Simulation summary

Calculations on the reaction PH3(g) → PH2* + H* (dissociative adsorption) at the two atoms of one dimer (bare As and bare As) on clean AlAs(001) in its c(4×4)-β reconstruction (the block's centre dimer, cell area 1.28 nm²) with r2SCAN+rVV10 (remark: this method missed its lab check on barriers; other bonds change too) yield an E_a,rev of 0.57 eV.
With LAK ΔSCF on r2SCAN geometries, we obtain for an O atom (neighbours Zn at 1.89 Å (which has 3 O), Zn at 1.96 Å (4 O), Zn at 2.00 Å (4 O), Zn at 2.04 Å (4 O); 2.74 Å from the defect) at an O vacancy (charge +2; the missing O was bonded to 1 In and 3 Zn; nearest metals Zn at 2.0 Å, Zn at 2.5 Å, In at 2.5 Å, Zn at 2.9 Å and Zn at 3.2 Å) in low-density a-InGaZnO4 (ρ = 4.75 g/cm³) (remark: not checked against measurements; a learned potential made the glass; without the cell's charged background, about 0.2 eV higher per unit of positive charge) an E_B(O 1s) − ⟨E_B(O 1s, defect-free film)⟩ of 0.09 eV.